Crystal & Space group & Functional & Result \\
\hline
Ba$_{4}$Ir$_{3}$C$_{5}$ & C2/m & r²SCAN & ρ$_{calc}$ 7.68 g/cm³; decomposition energy (negative if stable) 46 meV atom⁻¹; E$_{coh}$ 5.81 eV per atom; DOS at E$_{F}$ 0.41 per eV per atom \\
BiInTe & P$\bar{3}$m1 & HSE & ρ$_{calc}$ 6.60 g/cm³; decomposition energy (negative if stable) 27 meV atom⁻¹ \\
Y2SnSe & Cmcm & r²SCAN & ρ$_{calc}$ 6.02 g/cm³; decomposition energy (negative if stable) 49 meV atom⁻¹; E$_{coh}$ 4.94 eV per atom; DOS at E$_{F}$ 0.45 per eV per atom \\
ScInF6 & R-3, No. 148 & r²SCAN & ρ$_{calc}$ 3.72 g/cm³; decomposition energy (negative if stable) 1 meV atom⁻¹; E$_{coh}$ 4.99 eV per atom \\
La2YSb2 & P4/mbm & r²SCAN & ρ$_{calc}$ 6.35 g/cm³; decomposition energy (negative if stable) 6 meV atom⁻¹; E$_{coh}$ 4.64 eV per atom; DOS at E$_{F}$ 0.72 per eV per atom \\
NiV$_{2}$Te$_{2}$O$_{10}$ & P$\bar{1}$ & r²SCAN+U & ρ$_{calc}$ 5.35 g/cm³; decomposition energy (negative if stable) -9 meV atom⁻¹ \\
Hf3Ni4Ge4 & Immm & r²SCAN & ρ$_{calc}$ 10.91 g/cm³; decomposition energy (negative if stable) 17 meV atom⁻¹; E$_{coh}$ 5.52 eV per atom; DOS at E$_{F}$ 0.30 per eV per atom \\
Sr2DyTaO6 & P21/c & r²SCANh & ρ$_{calc}$ 7.29 g/cm³; decomposition energy (negative if stable) -45 meV atom⁻¹ \\
CaPt$_{3}$Ge & P4/nmm & r²SCAN+rVV10 & ρ$_{calc}$ 12.74 g/cm³; decomposition energy (negative if stable) 34 meV atom⁻¹; E$_{coh}$ 5.71 eV per atom; DOS at E$_{F}$ 0.25 per eV per atom \\
La$_{2}$C & R$\bar{3}$m & r²SCAN & ρ$_{calc}$ 5.69 g/cm³; decomposition energy (negative if stable) -34 meV atom⁻¹; E$_{coh}$ 5.38 eV per atom; DOS at E$_{F}$ 0.61 per eV per atom \\
Ag$_{2}$GaCrO$_{4}$ & P2/m & r²SCAN+U & ρ$_{calc}$ 6.95 g/cm³; decomposition energy (negative if stable) 1 meV atom⁻¹ \\
ErFe2Al & P6_3/mmc, No. 194 & r²SCAN & ρ$_{calc}$ 7.91 g/cm³; decomposition energy (negative if stable) 29 meV atom⁻¹; DOS at E$_{F}$ 0.77 per eV per atom \\
Ba$_{3}$Lu$_{2}$O$_{6}$ & I4/mmm & r²SCAN & ρ$_{calc}$ 7.20 g/cm³; decomposition energy (negative if stable) 16 meV atom⁻¹; E$_{coh}$ 6.16 eV per atom \\
A15 Mo$_{3}$Ir & - & r²SCAN & ρ$_{calc}$ 13.01 g/cm³; decomposition energy (negative if stable) 75 meV atom⁻¹; E$_{coh}$ 6.10 eV per atom; DOS at E$_{F}$ 1.10 per eV per atom \\
Mg$_{2}$SCl$_{2}$ & P$\bar{3}$m1 & r²SCAN & ρ$_{calc}$ 2.39 g/cm³; decomposition energy (negative if stable) 2 meV atom⁻¹; E$_{coh}$ 3.76 eV per atom \\
hexagonal Y$_{3}$Ge$_{5}$ & P$\bar{6}$2c & r²SCAN & ρ$_{calc}$ 6.07 g/cm³; decomposition energy (negative if stable) 0 meV atom⁻¹; E$_{coh}$ 4.75 eV per atom; DOS at E$_{F}$ 0.22 per eV per atom \\